Calculated properties

crystal	case	functional	remark	solute-induced increase in specific grain boundary resistance [fΩ m²]	area-specific resistance [fΩ m²]	mean grain-boundary reflection probability for electrons from the (12 -10 -2 3) grain [%]	mean grain-boundary reflection probability for electrons from the (-4 -6 10 13) grain [%]	Landauer conductance per unit area [×10¹⁵ S/m²]
interstitial O at the asymmetric 53° grain boundary (12 -10 -2 3)/(-4 -6 10 13) in hcp Ru	site ranked 2 of 161 from the most stable by a learned potential, 0.77 solute atoms per nm²	r2SCAN + Landauer transport	this method missed its lab check on pure metals' clean boundaries	0.015	0.802	52.4	59.5	0.6979